Calculated properties

rhombohedral magnesium tin nitride (MgSnN2) in R3m, #160, neutral Sn-site vacancy, 64-atom supercell by DFT-LDA -> mean radial displacement of the defect's first coordination shell (positive outward) 0.255 Å, largest host-atom relaxation distance 0.391 Å